Calculated properties

Crystal, Method, Remark, Bond dissociation energy at 298 K (as an enthalpy) [kJ/mol]
gas-phase reaction GeMe3(NiPr2) → GeMe3 + NiPr2, r2SCAN-D4//PBE0-D3(BJ), not checked against measurements, 270.9